Computed values

W2V3Nb in Cmmm, no. 65 | DFT (r2SCAN) | average Bader charge of Nb: 0.11 e | average Bader charge of V: 0.57 e | average Bader charge of W: -0.92 e
ZnNiMnO4 in P4122 | r2SCAN+U | magnetization: 0.16 T; vs experimental value: ZnNiMnO4 (spinel, Fd-3m): saturation moment per atom 0.124 μB (4.2 K)
Al3Zn5Ca2 in Ibam, no. 72 | DFT (r2SCAN) | E_form: -0.27 eV per atom
Zn2Fr2Se3 in C2/m, no. 12 | r2SCAN+rVV10 | E_form: -1.06 eV per atom
TlIr2F11 in Ibam | DFT (r2SCAN) | Tl 6s electron count per atom (filled states): 1.9 | mean energy of the filled thallium 6s states measured from the valence band edge: -2.26 eV | Tl 6p electron count per atom (filled states): 0.3 | mean energy of the filled thallium 6p states measured from the valence band edge: -4.82 eV | Ir 5d electron count per atom (filled states): 6.1 | mean energy of the filled iridium 5d states measured from the valence band edge: -4.85 eV
CuRhCoV in F-43m, no. 216 | DFT (r2SCAN) | average QTAIM atomic volume of V: 9.4 Å3 | average QTAIM atomic volume of Co: 12.1 Å3 | average QTAIM atomic volume of Rh: 16.5 Å3 | average QTAIM atomic volume of Cu: 11.0 Å3
Pd4IrSc5 in P4/mmm, no. 123 | DFT (r2SCAN) | modulus of hydrostatic compression: 130 GPa
C8H4N2 in P21/c, no. 14 | r2SCAN+rVV10 shifted to the HSE06 gap | RI at 589 nm (along a): 1.67 | n(589 nm, E ⊥ ab): 1.90 | refractive index along the b axis at 589 nm: 2.21